crystal; case; functional; remark; initial-state O 1s binding-energy shift (relative to its element's mean in the defect-free film) [eV]; initial-state O 1s binding-energy shift (relative to the same atom without the defect) [eV]
amorphous-phase InGaZnO4; "O atom (bonded to 2 In and 1 Ga; 3.45 Å from the defect) at an O vacancy holding one H (charge -1; as H on metal; the missing O was bonded to 2 In and 1 Zn; nearest metals In at 1.9 Å, Zn at 2.2 Å, In at 2.2 Å, Ga at 3.3 Å and Ga at 3.6 Å)"; r²SCAN; "not checked against measurements; a learned potential made the glass; it may ionize in a larger cell; metals trap two of the electrons, and in HSE06 such forms are almost never as stable as charge +1; includes a lasting rearrangement of the glass; without the cell's charged background, about 0.2 eV higher per unit of positive charge; with the core hole its sign may differ"; -0.28; 0.21